Formula & Space group & Case & Method & Remark & Result \\
\hline
RbLiPbF6 & P312 & on the lattice of RbLiGeF6 & BLYP & - & calculated band gap 3.00 eV \\
Hg2GeSiAs4 & Aem2 & - & hybrid DFT (HSE06) & - & calculated band gap 0.00 eV \\
Fe2B & I4/mcm & -2.4% biaxial strain in the (001) plane & SevenNet-0 (machine-learned potential) & - & strain energy Es 15.15 meV atom⁻¹; ⟨σ∥⟩ (tension positive) -11.75 GPa \\
BaRuSbO6 & P312 & - & DFT (r2SCAN) & - & length of lattice vector a 5.277 Å; lattice parameter c 5.774 Å; ρ 5.439 g/cm^3; nearest-neighbor distance averaged over all atoms 2.048 Å \\
LaCu3P2 & P-3m1 & - & DFT-LDA & - & density of states within about 0.2 eV of the Fermi energy 0.103 states/eV per atom \\
SnReF6 & R-3 & - & DFT-LDA & - & largest atomic spin magnetic moment 2.426 μ_B \\
IrPdSi2 & Pmc2_1 & - & DFT (r2SCAN) & doubtful: the average over energy may be far from the value at the Fermi level itself, and can even change the other way & density of states within about 0.2 eV of the Fermi energy 0.204 states/eV per atom \\
Hg6S4SeTe & P3m1 & -1% uniaxial strain along [11-20] & PET-OMat-S (machine-learned potential) & - & volume 29.1 Å³/atom \\
Ru2GeSi & P2_1 & - & DFT (r2SCAN) & - & minimum first-shell distance around Ru 2.396 Å; longest Ru bond length in the first coordination shell 2.964 Å \\
V2GaC & P63/mmc & -1% biaxial strain in the (0001) plane & HSE12 & - & volume 11.3 Å³/atom \\
GaAl2B2As5 & R3m & - & r2SCAN+D3(BJ) & - & formation energy from the elements -0.17 eV/atom \\
Sc2GeTe & I-42d & - & vdW-DF2 & doubtful: it includes the strain energy of another functional's geometry & formation energy from the elements -0.66 eV/atom \\